DFT results

formula	symmetry	system	theory	longitudinal modulus, as AMSET was given it [GPa]
tetragonal BiOBr	P4/nmm	temperature: 300, carriers: electrons, doping: 19	strained cells' stresses (r2SCAN+rVV10)	80